## Y6Ru5In (Cmmm)
r2SCAN results
plasma frequency: 3.85 eV
rms Fermi velocity: 5.59 ×10⁵ m/s
resistivity times mean free path: 19.6 ×10⁻¹⁶ Ω m²
lowest plasma frequency: 3.47 eV
highest plasma frequency: 4.17 eV
resistivity times mean free path along best axis: 17.0 ×10⁻¹⁶ Ω m²

## Ta₂PdSe₂S₄ (C2/m)
r²SCAN+rVV10 results
mean interband ε2 from 800 to 2500 nm: 4.5

## Cs₂LiRuCl₆ (P3̄m1)
HSE06 results
sizes of the largest moments within atomic spheres (Ru): 0.77 μB

## WCr₂Ni₉ (P4/mmm)
r2SCAN results
field gradient Vzz (Cr): -0.55 ×10²¹ V/m²
field gradient's asymmetry (Cr): 0.00
quadrupole coupling size (Cr): 2.00 MHz
highest NQR line (Cr): 1.00 MHz